Calculated properties

Formula	Space group	System	Method	Remark	Result
Rh(C2H4)(acac) adsorbed on Rh(100)	-	acac: acetylacetonate	rev-vdW-DF2	-	longest C-O bond length within the adsorbate 1.36 Å
(0001) surface of β-Si3N4 covered with OH (6.0 nm⁻²) and NH (6.0 nm⁻²)	-	reaction O-H* + InMe3 → O-InMe2* + CH4 (first ligand exchange), 1.50 nm² cell	transition-state theory on HSE06-D3(BJ)//r2SCAN+rVV10 with a ωB97M-V cluster correction	r2SCAN+rVV10 missed its lab check on barriers	log10 of the rate constant of crossing the barrier in s⁻¹ (from the adsorbed state, 300 °C) 7.5; log10 of the rate constant of crossing the barrier in s⁻¹ (from the adsorbed state, 400 °C) 8.4
hydrogenated amorphous silicon carbide (a-SiC:H, 42 at.% H, Si40C44H60 cell)	-	reaction Si-H + HBr → Si-Br + H2 of one molecule with one Si-H bond, at one 1.49 Å bond picked as typical, with the attacked Si bonded to 2 H and 2 C, and the leaving H to 1 Si	r2SCAN+rVV10	this method missed its lab check on reaction energies; the glass is a bond-switching model	reaction energy (from the free gas and the empty glass, with the by-product removed to the gas, negative if favourable) -0.08 eV
LiF(100) surface	-	ligand transfer F* + AlH(CH3)2 → H* + AlF(CH3)2, which hands H to a top Li atom (originally bonded to 5 F), 1.18 nm² cell	ωB97M-V//r2SCAN+rVV10	not checked against measurements; the ligand ends on another atom	reaction energy (from the separated reactants to the separated products) 0.66 eV
gallium phosphide (GaP)	F-43m	interstitial Ni at the Ga core of the perfect 60° dislocation, Burgers vector 1/2⟨110⟩, line along ⟨110⟩, glide plane (111), core structure: glide set, with a 5/7 ring and a single period, one defect per 15.4 Å of line	r2SCAN	this method missed its lab check in Si	binding energy to the dislocation (positive if they attract, Fermi level 0.22 eV above the valence band) 0.76 eV; binding energy to the dislocation (positive if they attract, Fermi level 1.11 eV above the valence band) 0.97 eV
clean Ge(100)-p(2×2) with buckled dimers	-	reaction WF5* → WF4* + F* (further dissociation; following WF6 → WF5* + F*; the grafted W is bonded to one Ge of the surface), 1.28 nm² cell	RPBE//r2SCAN+rVV10	not checked against measurements	reaction energy 0.06 eV; reaction energy (to the product, at the best site found) 0.50 eV
ordered In0.25Al0.75P	P-43m	indium-site barium, an ordered alloy	r2SCAN	-	unpaired electrons (charge +1) 0.0; unpaired electrons (charge 0) 1; unpaired electrons (charge -1) 0.0; local moment on the Ba atom (charge 0, in its PAW sphere) 0.04 μB
m-ZrO2 (-111) slab in vacuum (P21/c, 6 cation layers)	-	bare, doped with 2 Dy for Zr and 1 O vacancy per 44 Å² cell, dopants in the outermost cation layer	LDA on r2SCAN+rVV10 geometries	the same calculation in r2SCAN+rVV10 missed its lab check	segregation energy from the film's middle (negative if favorable) -0.951 eV per Dy
individual In adatom at the Ir(111) B-step with triangular microfacets	-	-	r2SCAN+rVV10	this method missed its lab check on metal adatoms; the program warned about an electronic state	adsorption energy at the step's foot, from the free atom (negative if bound) -4.554 eV
reaction of MoCl4 with Si2Cl6 to form Mo(SiCl3)Cl3 and SiCl4 in the gas phase	-	-	ωB97M-V//ωB97X-D3(BJ)	not checked against measurements	activation enthalpy at 298 K (from separated reactants, triplet path) 174.5 kJ/mol
silicon carbodiimide nitride (Si2CN4)	Aea2	silicon-site molybdenum, with chemical potentials relative to the elements of -1.71 eV for Mo and -2.98 eV for Si	r2SCAN with HSE06 band edges	the host itself is unstable; the chemical potentials are unsure; not checked against measurements	formation energy with Fermi level at valence band top (charge +2) -0.37 eV; formation energy with Fermi level at valence band top (charge +1) 0.63 eV; formation energy with Fermi level at valence band top (charge 0) 2.83 eV; formation energy with Fermi level at valence band top (charge -1) 6.67 eV; formation energy with Fermi level at valence band top (charge -2) 11.54 eV; formation energy with Fermi level in mid gap 2.83 eV
zinc-blende boron nitride	-	boron-site carbon next to boron-site magnesium, charge -2, atom: N with 1 C at 1.41 Å, 2 B at 1.50 to 1.52 Å and 1 Mg at 1.82 Å, 1.4 Å from the defect	HSE06 ΔSCF on r2SCAN geometries	such values missed their lab check	core-level N 1s binding-energy shift (relative to the perfect crystal) -1.71 eV
tantalum (Ta)	Im-3m	Bi on Ta's site at the 1/2⟨111⟩ 71° mixed dislocation, Burgers vector 1/2⟨111⟩, line along ⟨111⟩, glide plane (110), one defect per 8.5 Å of line	PBEsol	-	distance from Bi to its nearest atom (in the bulk) 2.90 Å; Löwdin charge of Bi (in the bulk) 0.00 e
pristine Ru(0001)	-	band of the torsion of CH3 bonded to N (the lower in wavenumber of 2 such; 2 modes per cell) at the reacting site after the step Ta(NMe2)5 → Ta(NMe2)4* + NMe2*, 1.0 nm² cell	PBEsol	such values missed their lab check in r2SCAN+rVV10; another conformer than in r2SCAN+rVV10; the product may have lower forms	harmonic wavenumber (intensity-weighted mean) 290 cm-1
reaction Cu(P(CH3)3)(Cp)* → Cu(P(CH3)3)* + (Cp)* on Al-terminated θ-CuAl2(001) precovered with 3.3 (Cp) per nm²	-	1.83 nm² cell	harmonic transition-state theory on RPBE//rev-vdW-DF2	the barrier may be far too high, as the path may not begin at the reactant's lowest pose; the surface itself rearranges; the layer rearranges into a higher form than its reference, and a lower one may exist; the search may have missed a lower arrangement of the layer; may be too fast, as any rise to the separated fragments isn't counted; the reactant is unbound in this method, so this means little	log10 of the forward rate constant in s⁻¹ (200 °C) -8.9; log10 of the forward rate constant in s⁻¹ (300 °C) -5.4; log10 of the forward rate constant in s⁻¹ (400 °C) -3.0
ordered Hf0.5Zr0.5O2	Pc	hafnium-site gold, net spin 1 μB at charge -2 and 0 μB at charge -3	HSE06	it has rearranged away from the named sites; one vibration describes it poorly; the host also self-traps holes; such barriers missed their lab check, and real ones can be far lower	classical capture barrier from the configuration-coordinate curves (hole capture at charge -3) 1.48 eV; Marcus capture barrier (hole capture at charge -3) 0.48 eV